| crystal | symmetry | case | method | remark | E_bind (> 0 attractive, < 0 repulsive) [eV] |
|---|---|---|---|---|---|
| Cu (copper) | No. 225 | substitutional-interstitial Ta-O pair (Ta on the Cu site), 108-site cell, d_pair = 4.13 Å, 1 host neighbor in common, CN(O–Cu) = 6 | PBEsol on rescaled r²SCAN geometries | not checked against measurements | 0.054 |